Calculated properties

Q: What does r2SCANh give for KBiNb4O4F16 [Pnn2, No. 34]?
A: The E_form is -3.17 eV per atom.